When C interstitial near the interface of SiO$_{2}$ on the (0001) and (000-1) faces of 4H-SiC, model 3 (amorphous SiO$_{2}$ on 4H-SiC(000-1) (C face), interface no. 2, 5.0 Å from the interface into the SiO$_{2}$, coordinated by 1 O + 1 Si at q = +2 and by 1 O + 2 Si at q = -2) is calculated with HSE06 (remark: one site in one model; includes a wider rearrangement of the stack; not converged with the cell's size; this method missed its lab check), the thermodynamic charge-state transition energy (+2/0) measured from the valence band top of 4H-SiC is 0.23 eV, the +2/0 transition level below the CBM of 4H-SiC is 2.90 eV, the E(+2/0) − E$_{V}$, with E$_{V}$ of amorphous SiO$_{2}$ is 2.73 eV and the depth of the (+2/0) defect level below the conduction band edge of amorphous SiO$_{2}$ is 4.74 eV.